DFT results

Q: What does DFT-r2SCAN give for VPd12Sn3 intermetallic (P4/mmm)?
A: The nearest neighbours (Pd–Pd) is 2.73 Å, the nearest neighbours (V–Pd) is 2.73 Å and the nearest neighbours (Pd–Sn) is 2.81 Å.

Task: estimate the DFT-r2SCAN result for Pt2Al intermetallic (Pmma).
Answer: nearest neighbours (Pt–Al) 2.52 Å

Task: estimate the DFT-r2SCAN result for ZrNi2Cu intermetallic (Pmmn).
Answer: nearest neighbours (Ni–Cu) 2.48 Å and nearest neighbours (Zr–Ni) 2.64 Å

Q: What does r2SCAN+rVV10 give for CsRbSnTeS2 (C2/m)?
A: The nearest neighbours (Sn–S) is 2.34 Å, the nearest neighbours (Sn–Te) is 2.68 Å, the nearest neighbours (Rb–S) is 3.24 Å and the nearest neighbours (Cs–S) is 3.50 Å.

Task: estimate the DFT-r2SCAN result for MoCo3Ga2 intermetallic (P4/mmm).
Answer: nearest neighbours (Co–Ga) 2.47 Å and nearest neighbours (Mo–Co) 2.61 Å

Task: estimate the r2SCAN+rVV10 result for NaPbBiO3 (sodium lead bismuth oxide) (P2_1/m).
Answer: nearest neighbours (Bi–O) 2.10 Å, nearest neighbours (Pb–O) 2.23 Å and nearest neighbours (Na–O) 2.33 Å

Q: What does DFT-r2SCAN give for Tl2Ca2PuO6 (thallium calcium plutonium oxide) (C2/m)?
A: The nearest neighbours (Pu–O) is 2.04 Å, the nearest neighbours (Ca–O) is 2.36 Å and the nearest neighbours (Tl–O) is 2.73 Å.

Q: What does DFT-r2SCAN give for YRuGeH (P4/nmm)?
A: The nearest neighbours (Y–H) is 2.35 Å and the nearest neighbours (Ru–Ge) is 2.44 Å.